Calculations on Ce substituting for Ti in rutile TiO2 in P42/mnm (1 in 8) with hybrid DFT (HSE06) (remark: doubtful: the cell isn't fully relaxed) yield a calculated widest gap near the Fermi level of 3.757 eV and a calculated gap between filled and empty levels of 3.757 eV. In the lab, undoped TiO2 (rutile, P42/mnm) shows a band gap of 3.0 eV.
With hybrid DFT (HSE06), we obtain for a substitutional Tl impurity at the Cd site (TlCd) in a sheet of CdBr2 (site fraction 1/12) a calculated widest gap near the Fermi level of 2.228 eV, a calculated gap between filled and empty levels of 0.847 eV, a net spin moment of the cell of 1 μB and a largest spin moment on one atom of 0.322 μB.